Computed values

r²SCAN gives monoclinic Sr₂MnMoO₆ (P2₁/c) a bulk modulus B of 135 GPa.